Simulation summary

Task: estimate the r²SCAN result for TlSe-type InGaSe2 (+1.2% biaxial strain in the (001) plane) (remark: doubtful: the gap is so narrow that the bands may be crossed or inverted).
Answer: calculated bandgap 0.0 eV